DFT-r2SCAN predicts that C solute at the bcc W Σ7 (321)[-111] STGB (interstitially segregated, 1.06 solute atoms per square nanometre) has a nearest-neighbor C-W distance (shortest) of 2.09 Å, a QTAIM (Bader) atomic charge of the C solute of -1.52 e and a grain boundary expansion relative to the clean boundary, measured along the boundary normal of 0.04 Å.